Simulation summary

Calculations on an N dangling bond (backed by two Si) with O in place of the N (charge 0; 3.6 Å into the amorphous Si4O5N2 from the interface; nearest its centre are O at 0.0 Å, Si at 1.6 Å and Si at 1.6 Å) in a stack of Si4O5N2 on Si(001) with PBEsol on HSE06 geometries (remark: atoms' shifts narrowly missed their lab check; one small model of the interface) yield an initial-state Si 2p binding-energy shift caused by the defect (one atom 3.3 Å from the defect's centre) of 0.04 eV, an initial-state O 1s binding-energy shift caused by the defect (one atom 3.3 Å from the defect's centre) of -0.03 eV, an initial-state Si 2p binding-energy shift caused by the defect (one atom 3.4 Å from the defect's centre) of 0.02 eV, an initial-state O 1s binding-energy shift caused by the defect (one atom 3.4 Å from the defect's centre) of 0.01 eV, an initial-state Si 2p binding-energy shift caused by the defect (one atom 3.5 Å from the defect's centre) of 0.05 eV and an initial-state O 1s binding-energy shift caused by the defect (one atom 3.5 Å from the defect's centre) of -0.17 eV.